Formula & Space group & System & Method & Remark & Result & experiment \\
\hline
AgZnGaTe3 & Cm & - & the study of doping limits (r2SCAN, against HSE06's band edges) & - & n-type dopability limit below the conduction-band minimum (CBM) 0.33 eV; p-type Fermi level limit above Ev -0.21 eV & - \\
TiCoSi & P-62m & - & DFT-r2SCAN & - & D_calc 5.81 g/cm^3; signed distance to the hull of all other phases (positive above) 22 meV/atom; cohesive energy 5.43 eV per atom; electronic DOS g(EF) 0.39 per eV per atom & - \\
realgar (tetraarsenic tetrasulfide) & - & Ta_S & the study of a defect (r2SCAN+rVV10, against HSE06's band edges) & - & ΔHf of the defect at EF = E_VBM + Eg/2 in its most favorable growth limit 3.76 eV & - \\
α-silicon nitride & - & - & DD-r2SCANH & - & bandgap difference (lowest direct − fundamental, DD-r2SCANH) 0.07 eV & - \\
KMgAsO4 & P2_1 & - & TASK & - & calculated energy band gap 6.17 eV & - \\
Co8Zn4Ga3Ge & C2/m & - & DFT-r2SCAN & - & largest atomic magnetic moment 1.13 Bohr magnetons; saturation magnetic polarisation Js 0.00 T; absolute value of the spin polarization at EF 0.00 % & - \\
WTe3O12 & P-1 & - & DFT-r2SCAN & - & formation enthalpy -1.26 eV per atom & - \\
Co7NiSi16 & Fm-3m & (110) face, non-spin-polarized & DFT-PBEsol & - & surface energy per unit area 1.96 J m-2 & - \\
L21 Co2MnAl & - & - & DFT-r2SCAN & - & largest atomic magnetic moment 2.85 Bohr magnetons; saturation magnetic polarisation Js 1.06 T; absolute value of the spin polarization at EF 39 %; energy change from FM to the most stable non-FM ordering 40 meV per magnetic atom & saturation magnetisation = 0.988 T (bulk) \\
chalcopyrite cadmium silicon arsenide & - & V_Cd^× & r2SCAN+rVV10 & - & vacancy-induced Δμ_tot 0.00 Bohr magnetons & - \\
CaLa2WO7 & P21/c & - & DFT-HSE06 & - & calculated minimum direct band gap 4.53 eV & - \\
Ba2PbO3 & P-1 & - & DFT-r2SCAN & - & formation enthalpy -2.28 eV per atom & - \\
ordered Cd0.6Zn0.4Te0.2Se0.8 & Imm2 & Ag_i & DFT-r2SCAN & may include the filling of a band & binding energy of a single interstitial Ag atom -1.93 eV & - \\
In16Nb15MoO48 & P1 & - & r2SCAN+rVV10 & - & B0 37 GPa & - \\
BaSnGe3O9 & P-6c2 & - & DFT-r2SCAN & - & D_calc 4.79 g/cm^3; signed distance to the hull of all other phases (positive above) 7 meV/atom; cohesive energy 5.13 eV per atom & - \\
Cu2CdGeTe3Se & Cm & - & HSE06+D3 & - & calculated minimum direct band gap 0.88 eV; calculated SOC-corrected band gap 0.62 eV; D_calc 6.17 g/cm^3; signed distance to the hull of all other phases (positive above) 8 meV/atom & - \\
Y5Ge2Sb2 & Cmce & - & r2SCAN+rVV10 & - & B0 69 GPa & - \\
Zr3BiN & Cmcm & - & DFT-r2SCAN & - & formation enthalpy -1.01 eV per atom & - \\
BaFe31 & Fm-3m & - & DFT-r2SCAN & - & V/N 12.2 A^3/atom & - \\
BaBe3O4 & P-62c & (10-11) face & DFT-r2SCAN & - & surface energy per unit area 1.20 J m-2 & - \\
Zn3WN4 & Pmn21 & Ti on W's site & the study of a defect (r2SCAN, against HSE06's band edges) & - & ΔHf of the defect at EF = E_VBM + Eg/2 in its most favorable growth limit 2.58 eV; formation energy of the defect on its preferred site (Fermi level at midgap, most favourable chemical potentials) 2.58 eV & - \\
PbZn15Ta8N24 & P1 & - & DFT-HSE06 & - & calculated SOC-corrected band gap 2.29 eV; D_calc 7.88 g/cm^3; signed distance to the hull of all other phases (positive above) 57 meV/atom & - \\
ZnHfF6 & Fm-3m & - & r2SCAN+rVV10, averaged at 300 K & - & average hole effective mass 1.48 m₀ & - \\
BaLaCuTe3 & Pnma & - & DFT-r2SCAN & - & formation enthalpy -1.54 eV per atom & - \\